Simulation summary

1. NaLi2BiBr6 in R3, neutral Bi-on-Li antisite (site 1 of 2), 40-atom cell, from the pure elements: vdW-DF3-opt1 (remark: doubtful: it includes the strain energy of another functional's geometry) formation energy 3.8 eV
2. arsenic trisulfide (As$_2$S$_3$) in No. 5: rev-vdW-DF2 crystallographic density D$_x$ 3.403 g/cm³, average nearest-neighbor distance 2.316 Å, β angle of the conventional unit cell 112.9 °, avg. distance from S to its 2 NNs 2.326 Å; vs experiment: As2S3 (orpiment, monoclinic, P21/c): density = 3.46 g/cm³
3. Ag$_6$InAl in No. 148: r²SCAN average DOS within approximately ±0.4 eV of the Fermi level 0.264 states/eV per atom
4. InSbSe in No. 8, Bi$_\text{Se}$ (site 2 of 2), 1 out of 12: r2SCAN+D3(BJ) substitution energy 2.2 eV
5. MgVO$_3$ in No. 63: MS0 (remark: doubtful: it includes the strain energy of another functional's geometry) ΔH$_f$ -2.8 eV atom⁻¹
6. YCu4Al2 in I4/mmm, (101) surface, 11.9 Å film: r2SCAN+SOC electron work function 4.7 eV
7. Rb$_2$PdSe$_2$ in No. 71, (100) slab, 3.8 Å slab: HSE06 (remark: doubtful: the run may have ended in a false, metastable or unconverged electronic or spin state) computed band-gap energy 0.0 eV
8. NaHfZr$_2$O$_6$ in No. 8: vdW-DF (remark: doubtful: it includes the strain energy of another functional's geometry) ΔH$_f$ -3.2 eV atom⁻¹
9. Pd$_2$AgSn in No. 123, Au$_\text{Pd}$, 1 out of 16: MACE-MPA-0 (machine-learned potential) substitution energy 0.6 eV
10. Ca$_2$CrNbO$_6$ in No. 14, (010) slab, 8.2 Å slab: PET-OMat-S (machine-learned potential) (remark: not the ground state) surface energy γ 1.2 J/m²
11. Sn4SbP2 in R-3m: SevenNet-0 (machine-learned potential) ΔH$_f$ 0.0 eV atom⁻¹
12. WPt in Amm2, Pd substituting for Pt (next to 4 Pt and 8 W), 1 in 18: PBEsol substitution energy 0.5 eV